{"compound": "Hf1 O4 W1", "space_group": "I4_1md", "system": "(100) surface plane, 10.2 Å thick layer", "method": "r2SCAN", "density of states within about 0.2 eV of the Fermi level [states/eV per atom]": 0.273}
{"compound": "Nb6Ni7", "system": "(10-11) film, about 8 Å thick, with Zr for the outermost Nb", "method": "r2SCAN", "density of states within about 0.2 eV of the Fermi level [states/eV per atom]": 1.071}
{"compound": "Ni6 Sc2 Si1", "space_group": "P-3m1", "system": "(0001) surface plane, 10.6 Å thick layer", "method": "r2SCAN", "density of states within about 0.2 eV of the Fermi level [states/eV per atom]": 0.420}
{"compound": "Co2 Cu2 In3 Sb3", "space_group": "P3m1", "system": "(11-20) surface plane, 6.2 Å thick layer", "method": "PBEsol", "density of states within about 0.2 eV of the Fermi level [states/eV per atom]": 0.494}
{"compound": "Ce1 Ge2 Ni2", "space_group": "I4/mmm", "method": "v2-sregTM", "density of states within about 0.2 eV of the Fermi level [states/eV per atom]": 1.201, "spin polarisation near the Fermi level [%]": 30.80, "largest spin moment on one atom [μB]": 0.557}
{"compound": "AuAg4", "space_group": "I4/mmm", "system": "(110) surface, 6.1 Å film", "method": "HSE06", "remark": "doubtful", "density of states within about 0.2 eV of the Fermi level [states/eV per atom]": 0.296}
{"compound": "MgHf2S4", "space_group": "C2/m", "system": "(001) surface, 11.0 Å film", "method": "HSE06", "remark": "doubtful", "density of states within about 0.2 eV of the Fermi level [states/eV per atom]": 0.295}
{"compound": "Mo1 Ta4", "system": "(100) thin film, ~11 Å thick ({210} of the parent cubic lattice), outermost Ta replaced by Ni", "method": "PBEsol", "density of states within about 0.2 eV of the Fermi level [states/eV per atom]": 1.044}